Computed values

When the (010) surface of Cd2HgSeTe2 in Cm (9.0 Å film) is calculated with DFT (PBEsol), the surface energy σ is 0.24 J m-2. When neutral antisite Cu on the Ge sublattice (site 1 of 2) in barium copper germanide (Ba2CuGe3) in Fmmm (24-atom cell) is calculated with DFT (r2SCAN), the mean outward displacement of first-shell atoms from the defect site is -0.024 angstrom and the largest atomic shift in the host crystal is 0.063 angstrom. We ran SevenNet-0 (machine-learned potential) on the Cr-Mn-Ga compound CrMn2Ga in P4/mmm (remark: doubtful: it relaxed to a cell whose proportions differ from the given one's by over 8%; without LO-TO splitting) and found that its highest Γ-point phonon frequency is 271 1/cm. When Ru-site Ir in Mg-Sc-Ru compound MgSc3Ru2 in P4/mmm (1 in 8) is calculated with DFT (r2SCAN), the substitution energy is -1.12 eV. We ran DFT (r2SCAN) on ordered PbSe0.8Te0.2 (100) in I4/mmm (8.7 Å film) and found that its calculated energy band gap is 1.13 eV. We ran DFT (r2SCAN) on WRuNi2 in P4/mmm and found that its length of lattice vector a is 3.633 angstrom, its unit-cell parameter c is 3.783 angstrom, its crystallographic density D_x is 13.38 g cm⁻³, its average nearest-neighbor distance is 2.569 angstrom and its avg. distance from Ni to its 12 NNs is 2.605 angstrom. We ran DFT (PBEsol) on Se (100) in Cmcm (12.4 Å film) and found that its average nearest-neighbor distance is 2.453 angstrom, its extent of the slab's atomic coordinates along the surface normal is 9.911 angstrom and its min. internuclear distance is 2.424 angstrom. We ran AM05 on a neutral C interstitial in AlB2-type NbB2 in P6/mmm (24-atom cell, Nb-rich) (remark: doubtful: it includes the strain energy of another functional's geometry) and found that its defect formation enthalpy ΔH_f is 6.01 eV. We ran DFT (r2SCAN) on As-site Sb in ordered AlP0.5As0.5 in R-3m (5.56% Sb) and found that its DOS within ~0.4 eV of E_F is 0.265 states/eV per atom. We ran rVV10 on cadmium indium selenide (CdIn15Se16) in P3m1 (remark: doubtful: the moment doesn't fit the electron count, so bands are partly filled on this k-mesh) and found that its largest local spin magnetic moment μ_spin is 0.035 Bohr magnetons. When a neutral P-on-Bi antisite in Ga2PBi in I-42d (32-atom cell, from the pure elements) is calculated with DFT (r2SCAN), the defect formation enthalpy ΔH_f is -0.53 eV. When the (110) face of cesium lithium iron chloride (Cs2LiFeCl6) in Fm-3m (10.6 Å film) is calculated with PET-OMat-S (machine-learned potential) (remark: not the ground state), the surface energy σ is 0.12 J m-2. When Pd-site Li (site 3 of 3) in Y-Pd-Cu compound Y3Pd2Cu in P-3m1 (1 in 12) is calculated with DFT (r2SCAN), the length of lattice vector a is 4.941 angstrom, the unit-cell parameter c is 12.13 angstrom, the average bond length at the dopant site (8 nearest neighbors) is 3.086 angstrom and the relative change in volume per atom is 0.586 %. We ran r2SCAN+D3(BJ) on Ti-site W in baddeleyite-type TiO2 in P21/c (1 in 8) and found that its total spin moment per cell is 2 Bohr magnetons and its largest local spin magnetic moment μ_spin is 0.674 Bohr magnetons. We ran DFT (r2SCAN) on the (110) face of Hf-Zn compound Hf3Zn2 in P4/mmm (9.1 Å film) and found that its E_vac − E_F is 4.28 eV. When barium uranium manganese oxide (Ba2UMnO6) in Fm-3m is calculated with LDA+U (remark: doubtful), the calculated largest E_g near the Fermi energy is 1.850 eV. We ran DFT-LDA on the (100) face of Mo-Cr compound Mo4Cr3 in I4/mmm (4.5 Å film) (remark: doubtful) and found that its DOS within ~0.2 eV of E_F is 0.978 states/eV per atom. We ran DFT (r2SCAN) on Mo-site W in Mo-Ru-Ni compound Mo2Ru3Ni in P-6m2 (25% W) and found that its DOS within ~0.4 eV of E_F is 1.020 states/eV per atom and its degree of spin polarisation around E_F is -12.86 %. When the (001) surface of IrIn2O6 in P42/mnm (4.9 Å film) is calculated with DFT-LDA (remark: doubtful: it includes the strain energy of another functional's geometry), the surface energy σ is 1.96 J m-2. We ran B3LYP on a neutral vacant P site in NaGeP in R3m (48-atom cell) and found that its largest local spin magnetic moment μ_spin is 0.100 Bohr magnetons. When Al-site Fe (site 1 of 3) in Pd-Ni-Al compound Pd4NiAl5 in P4/mmm (1 in 20) is calculated with DFT (r2SCAN), the DOS within ~0.4 eV of E_F is 0.373 states/eV per atom, the degree of spin polarisation around E_F is -10.03 %, the total spin moment per cell is 3.58 Bohr magnetons and the largest local spin magnetic moment μ_spin is 3.335 Bohr magnetons. We ran hybrid DFT (HSE06) on the (001) face of barium calcium sulfide (Ba2CaS3) in Immm (13.0 Å film) and found that its average nearest-neighbor distance is 2.957 angstrom, its extent of the slab's atomic coordinates along the surface normal is 10.72 angstrom and its min. internuclear distance is 2.825 angstrom. We ran PET-OMat-S+D3(BJ) (machine-learned potential) on Si-site Ge in langasite-type Ba3Ga3Si2NbO14 (1 in 4) and found that its substitution energy is 3.51 eV. We ran TASK on Al-site Pb (site 2 of 2) in gallium aluminum arsenide (Ga4Al3As7) in P1 (1 in 6) (remark: doubtful: the moment doesn't fit the electron count, so bands are partly filled on this k-mesh) and found that its total spin moment per cell is 0.836 Bohr magnetons and its largest local spin magnetic moment μ_spin is 0.096 Bohr magnetons. When the (100) face of scandium rhodium silicide (ScRh2Si2) in I4/mmm (3.9 Å film) is calculated with PET-OMAD-S (machine-learned potential), the surface energy σ is 1.99 J m-2. We ran DFT (PBEsol) on a neutral vacant Mg site (site 1 of 3) in Mg3Cd3S5Se in Pm (24-atom cell, from the pure elements) (remark: doubtful) and found that its defect formation enthalpy ΔH_f is 5.51 eV. When the (100) surface of Be2Y2SiO7 in P-421m (7.3 Å film) is calculated with DFT (PBEsol), the surface energy σ is 1.33 J m-2. When ordered Pt5In2.5Ga0.5 in P2/m is calculated with DFT (PBEsol), the heat of formation is -0.45 eV atom⁻¹. When the (10-10) face of calcium palladium germanide (Ca2Pd6Ge3) in P-62m (6.3 Å film) is calculated with DFT (r2SCAN), the E_vac − E_F is 3.42 eV. When the Fe-Co-Pt compound FeCo2Pt in P4mm is calculated with DFT (PBEsol), the length of lattice vector a is 2.622 angstrom, the unit-cell parameter c is 6.960 angstrom, the crystallographic density D_x is 12.79 g cm⁻³, the average nearest-neighbor distance is 2.477 angstrom and the min. internuclear distance is 2.397 angstrom. We ran optPBE-vdW on the (110) face of In-Ni-Bi compound InNiBi in F-43m (6.7 Å film) and found that its E_vac − E_F is 4.48 eV. When neutral interstitial H in ordered Zr2Ge0.5Si0.5 in P4/mcc (24-atom cell, from the pure elements) is calculated with r2SCAN+SOC (remark: doubtful: it includes the strain energy of another functional's geometry), the defect formation enthalpy ΔH_f is -1.01 eV.